First-principles data

At the MACE-MPA-0 (machine-learned potential) level, Hf$_3$NbCN$_3$ [Pmmm] shows a bulk modulus of 294 GPa.